{"compound": "tetragonal SrTiO₃", "space_group": "#140", "system": "V_O–V_Sr pair, charge +1, spin 1/2, on the O site with 4 Sr and 2 Ti at a mean 2.49 Å, about C1 symmetry, nucleus: O with 2 Ti at 1.87 to 1.94 Å and 3 Sr at 2.77 to 2.84 Å, 2.68 Å from the atom with the most spin", "method": "PBEsol on HSE06 geometries", "remark": "this charge is never the stable one; some of the distortion may be the host's own", "isotropic ¹⁷O hyperfine constant A_iso [MHz]": -1.90, "¹⁷O anisotropic HFCC A_aniso (A∥ = A_iso + 2A_aniso) [MHz]": -4.71, "oxygen-17 quadrupole coupling constant (QCC) [MHz]": -0.74, "∫(ρ↑ − ρ↓) dV over the atom's Voronoi cell [electrons]": 0.028}
{"compound": "sapphire (Al₂O₃)", "system": "N_O, charge 0, spin 1/2, about C2 symmetry, nucleus: O with 4 Al at 1.85 to 1.97 Å, 2.86 Å from the atom with the most spin, mean of 2 alike", "method": "r2SCAN on HSE06 geometries", "remark": "in a test radical the isotropic part was over 25% off the all-electron value", "isotropic ¹⁷O hyperfine constant A_iso [MHz]": -0.56, "¹⁷O anisotropic HFCC A_aniso (A∥ = A_iso + 2A_aniso) [MHz]": -1.03}
{"compound": "bixbyite Y₂O₃", "system": "N_O, charge 0, spin 1/2, about C1 symmetry, nucleus: O with 4 Y at 2.26 to 2.33 Å, 3.04 Å from the atom with the most spin", "method": "PBEsol on HSE06 geometries", "isotropic ¹⁷O hyperfine constant A_iso [MHz]": -8.12, "¹⁷O anisotropic HFCC A_aniso (A∥ = A_iso + 2A_aniso) [MHz]": -6.81, "oxygen-17 quadrupole coupling constant (QCC) [MHz]": 0.79, "∫(ρ↑ − ρ↓) dV over the atom's Voronoi cell [electrons]": 0.043}
{"compound": "alpha-quartz SiO₂", "system": "vanadium at the Si position, charge -1, spin 1, about C2 symmetry, nucleus: O with 2 Si at 1.60 to 1.63 Å, 4.1 Å from the atom with the most spin, mean of 2 alike", "method": "r2SCAN on HSE06 geometries", "remark": "in a test radical the isotropic part was over 25% off the all-electron value", "isotropic ¹⁷O hyperfine constant A_iso [MHz]": -0.74, "¹⁷O anisotropic HFCC A_aniso (A∥ = A_iso + 2A_aniso) [MHz]": -0.19}